DFT results

r²SCAN on r²SCAN+rVV10 geometries gives a surface Ge atom (bonded to 3 Ge, and to C of the adsorbate; 0.4 Å below the adsorbate-free surface's top heavy atom) beside intact adsorbed dicobalt hexacarbonyl tert-butylacetylene on Ge(100)-p(2×2) (clean, buckled dimers) (coverage 0.78 per nm²) (remark: partly dissociated, with a bond stretched by over 18%) a ground-state Bader charge of Ge of 0.33 e and a final-state Bader charge of Ge, including the core-hole charge of 0.00 e.
r²SCAN on r²SCAN+rVV10 geometries gives a Ge atom (bonded to 4 Cl) of intact adsorbed GeCl4 on clean (100) surface of TiN (coverage 0.86 per nm²) (remark: partly dissociated, with a bond stretched by over 18%) a ground-state Bader charge of Ge of 1.14 e, a final-state Bader charge of Ge, including the core-hole charge of 0.92 e and an increase in the adsorbate's Bader electron population with the core hole (an overestimate of the charge transfer) of 0.99.
r2SCAN gives a germanium substitutional on zirconium in zirconium disilicide (ZrSi2) (space group Cmcm) a Bader charge on Ge of 0.02 e, an atomic magnetic moment of germanium of 0 μB, a relaxation volume ΔV_rel of 4.7 Å^3 and a d_min(Ge-Si) of 2.56 Å.
r²SCAN on r²SCAN+rVV10 geometries gives a surface Ge atom (bonded to H and 2 Ge, and to Ga of the adsorbate; 0.1 Å above the adsorbate-free surface's top heavy atom) beside reacted GaCl3 (inserted into a surface Ge-Si bond) on H/Si0.5Ge0.5(100)-(2×1) with two H per dimer, one on each atom (coverage 0.82 per nm²) (remark: one random arrangement of the alloy; other products may be lower) a ground-state Bader charge of Ge of 0.21 e and a final-state Bader charge of Ge, including the core-hole charge of -0.05 e.
r2SCAN gives substitutional Ge on the Ru site in amorphous Ru46W28N26 (mean over sites) (remark: a learned potential made the glass) a Bader charge of Ge of 0.30 e, a Bader region volume of the Ge atom of 12.8 Å^3, an on-site magnetic moment of Ge of 0 μB and a shortest Ge–X distance (X = any atom) of 2.21 Å.
r2SCAN gives a complex of a zirconium substitutional on aluminum and a germanium substitutional on aluminum in α-aluminum(III) oxide (charge -2, atom: Ge with 3 O at 2.03 to 2.04 Å and 1 Al at 2.48 Å, part of the defect) a ground-state Bader charge of Ge of 0.28 e.
r2SCAN predicts that Ge on La's site next to a vacancy of O in hexagonal La2O3 (space group P-3m1) (charge -1, on the O site with 4 La at 2.37 to 2.45 Å, atom: Ge with 2 O at 1.98 to 2.08 Å, part of the defect) has a ground-state Bader charge of Ge of 0.16 e.
r2SCAN predicts that interstitial germanium diffusion in Ti2CN (space group I4_1/amd) (an ordered alloy) has a Bader charge of Ge in the lowest-energy configuration of -0.51 e, a Ge magnetic moment in the lowest-energy configuration of 0 μB, a defect-induced volume change upon relaxation, lowest-energy state of 21.9 Å^3, a minimum Ge-C distance in the ground state of 1.85 Å and a minimum Ge-Ti distance in the ground state of 2.33 Å.